First-principles data

According to DFT (r2SCAN), Mg,Ta:HfO2, orthorhombic Pbcn, 3.12% Mg + 6.25% Ta on cation sites (stress-free, one quasi-random Hf29Ta2MgO64 cell) (remark: not checked against measurements) has a shortest axis of the pseudocubic unit cell of 4.889 Å, a bpc (apc ≤ bpc ≤ cpc) of 5.210 Å and a length of the longest pseudocubic cell edge of 5.732 Å. According to optB88-vdW//rev-vdW-DF2, the Langmuir–Hinshelwood step CH3OH* + I* → CH3O* + HI* on the (321) surface of Mo precovered with 5.4 I per nm² (1.11 nm² cell) (remark: the same calculation in rev-vdW-DF2 missed its lab check on clean surfaces' barriers) has an E_act vs. separately adsorbed reactants of 0.46 eV and an Ea,rev (from separately adsorbed products) of 0.27 eV. At the LAK on r2SCAN geometries level, cubic SrTiO3 (Pm-3m) containing 1.0×10²¹ cm⁻³ substitutional Ta on Ti sites (6.25% site fraction) (periodic array of neutral dopants, at the undoped r2SCAN lattice, no spin-orbit coupling) (remark: the same calculation in HSE06 missed its lab check; forms that distort the whole host were lower) shows a computed change in the gap between the host-like VBM and CBM on doping of 0.130 eV. At the RPBE on r2SCAN geometries level, Be on Ta's site in TaN [P-62m] (the lowest of the inequivalent sites, rich limits set by the pure elements or spontaneous vacancies, ignoring other compounds) (remark: not checked against measurements; may not be converged with the cell's size) shows a Be impurity formation energy in the Ta-rich limit, referenced to bulk Be of 1.79 eV and a Be impurity formation energy in the N-rich limit, referenced to bulk Be of -0.18 eV. At the G0W0@ωB97X-D3(BJ)//ωB97X-D3(BJ) level, gaseous PH(NMe2) (name: (dimethylamido)hydridophosphorus) (remark: not checked against measurements) shows a binding energy of occupied level 13, counted from the highest, with levels of like energy grouped of 19.0 eV, a binding energy of occupied level 14, counted from the highest, with levels of like energy grouped of 21.7 eV, a binding energy of occupied level 15, counted from the highest, with levels of like energy grouped of 21.8 eV, a binding energy of occupied level 16, counted from the highest, with levels of like energy grouped of 23.5 eV and a binding energy of occupied level 17, counted from the highest, with levels of like energy grouped of 28.5 eV. According to r2SCAN on HSE06 geometries, B on N's site next to O on N's site in h-BN [P63/mmc] (at the measured lattice, charge 0, spin 1/2, about C1 symmetry, nucleus: B with 3 B at 1.55 to 1.58 Å, part of the defect and with the most spin) has a ¹¹B quadrupolar coupling constant CQ of 4.38 MHz and a local spin population from Voronoi analysis of 0.431 electrons. According to r2SCAN with HSE06 band edges, an interstitial Ru atom (Ru_i) in cubic Sc2O3 [Ia-3, no. 206] (in the growth that favours it most, with chemical potentials relative to the elements of 0 eV for Ru) (remark: a lower state may be missing; an unsure finite-size correction; not checked against measurements) has a formation energy (charge +3, Fermi level at VBM) of -3.67 eV. At the r2SCAN ΔSCF level, the metal atom (of those within 4 Å) whose 1s level changes most at interstitial H (charge +1) in amorphous mixed oxide of indium, gallium and zinc in the atomic proportions 2:1:3 (remark: not checked against measurements; a learned potential made the glass; without the cell's charged background, about 0.2 eV higher per unit of positive charge; some sites include a lasting rearrangement of the glass) shows a site-averaged Ga 2p CLS (4 Ga sites, site BE minus mean Ga BE in the defect-free film) of 0.14 eV, a lowest Ga 2p binding energy shift among 4 Ga sites with respect to the Ga average in the defect-free film of -0.16 eV, a Ga 2p core-level binding energy shift relative to the Ga average in the defect-free film (maximum over 4 sites where the atom is Ga) of 0.34 eV, a site-averaged In 3d CLS (12 In sites, site BE minus mean In BE in the defect-free film) of 0.21 eV, a lowest In 3d binding energy shift among 12 In sites with respect to the In average in the defect-free film of -0.49 eV and an In 3d core-level binding energy shift relative to the In average in the defect-free film (maximum over 12 sites where the atom is In) of 0.66 eV. According to DFT (PBEsol), an interstitial Ru atom (Ru_i) in anatase TiO2 [I4_1/amd, no. 141] (in the lowest form on its migration path) (remark: not checked against measurements) has a lowest of the three principal elastic dipole components, charge +2, Fermi level pinned to the VBM (positive = lattice dilation) of 8.2 eV, an intermediate principal value of the force dipole tensor (elastic dipole, positive for dilation of the crystal) in the +2 charge state, EF at the valence band top of 14.8 eV and a highest principal component of the elastic dipole tensor, P_max (charge state +2, Fermi level at the valence band maximum, positive for expansion of the host) of 15.7 eV. According to RPBE//rev-vdW-DF2, the reaction SiH2I2* → SiH2I* + I* on Si-terminated tetragonal MoSi2(112) precovered with 3.6 (Cp) per nm² (1.65 nm² cell) (remark: the layer rearranges into a higher form than its reference, and a lower one may exist; the search may have missed a lower arrangement of the layer) has an Ea,rev (from separately adsorbed products) of 0.79 eV and an ETS − E(gas-phase reactant) of 2.24 eV. At the DFT (r2SCAN) level, an O atom (bonded to 2 In and 2 Ga; to 3 In and 1 Ga without the defect; 2.70 Å from the defect) at interstitial H (charge -1; as H on metal; nearest metals In at 1.8 Å, In at 2.1 Å, Ga at 2.7 Å, In at 3.2 Å and Ga at 3.4 Å) in amorphous In-Ga oxide (In:Ga = 1:1) (remark: such values missed their lab check; a learned potential made the glass; usually not the lowest form at this charge; includes a lasting rearrangement of the glass) shows a ¹⁷O quadrupole coupling constant (C_Q) of 2.57 MHz and a quadrupolar asymmetry parameter ηQ of 0.21. At the DD-RSH-CAM level, an interstitial Pd atom (Pd_i) in cubic CdS [F-43m, no. 216] (remark: a lower state may be missing; less sure for a partly filled d or f shell; this method missed its lab check) shows a (1+/0) defect level above the top of the valence band of 1.42 eV and a (1+/0) defect level below the bottom of the conduction band of 1.26 eV. According to DFT (PBEsol), the band of the Si-O stretch of OH bonded to Si (mixed with the bend of OH bonded to Si; motion of the slab's own bonds; 5 modes per cell) at the reacting site before the step O-H* + Hf(NEt2)4 → O-Hf(NEt2)3* + HNEt2 on Q³ α-cristobalite SiO2(101) surface (4.9 SiOH nm⁻²) (1.6 nm² cell) (remark: not checked against measurements; rough, from few k-points) has an in-plane IR intensity per cell (x + y) of 610 km/mol. At the r2SCAN on HSE06 geometries level, the vacancy–W complex (v_O–W_Hf) in monoclinic HfO2 [P2_1/c, no. 14] (charge +2, spin 1, on the O site with 3 Hf at a mean 2.08 Å, about C1 symmetry, nucleus: W with 6 O at 1.93 to 2.23 Å, part of the defect and with the most spin) shows a local spin population from Voronoi analysis of 1.329 electrons. At the ωB97X-D3(BJ) level, the product-side complex in the gas-phase protolytic ligand exchange PtH3F3 + H2 → PtH4F2 + HF (triplet) (remark: a species has a lower, rearranged form) shows an entropy minus the summed entropies of the isolated reactants, all at 1 bar and 298 K of -93.1 J/(mol K). At the RPBE on rescaled r2SCAN geometries level, an additional N atom in a-Mo2C (in one cell, at the highest saddle of the easiest endless path, with nearby atoms Mo 1.92, Mo 1.99, Mo 2.08, Mo 2.15 Å away, without zero-point energy) (remark: not checked against measurements; a cell of the glass isn't fully settled; the settled glass's own saddles weren't calculated, which makes the barrier unsure; for H in metallic glasses such barriers are mostly above the measured ones; a learned potential made the glass) shows an activation energy Qp for permeation from gaseous N2 on a per-atom basis of 1.59 eV and an Ea for diffusion of 2.48 eV.